{"compound": "CuPdNb", "space_group": "I4mm", "method": "r²SCAN", "Nb-4d N(E_F) per eV per Nb atom": 1.30, "Pd-4d N(E_F) per eV per Pd atom": 0.28, "Cu-3d N(E_F) per eV per Cu atom": 0.19}
{"compound": "FeCrB₂", "space_group": "Pmc2₁", "method": "r²SCAN", "Cr-3d N(E_F) per eV per Cr atom": 0.96, "Fe-3d N(E_F) per eV per Fe atom": 0.53, "B-2p N(E_F) per eV per B atom": 0.079}
{"compound": "CoFeLaC₂", "space_group": "I4̄m2", "method": "r²SCAN", "La-5d N(E_F) per eV per La atom": 0.48, "La-4f N(E_F) per eV per La atom": 0.10, "Fe-3d N(E_F) per eV per Fe atom": 0.55, "Co-3d N(E_F) per eV per Co atom": 0.37, "C-2p N(E_F) per eV per C atom": 0.14}
{"compound": "ZnPd₃", "space_group": "Pm3̄m", "method": "r²SCAN", "Pd-4d N(E_F) per eV per Pd atom": 1.11, "Zn-3d N(E_F) per eV per Zn atom": 0.015}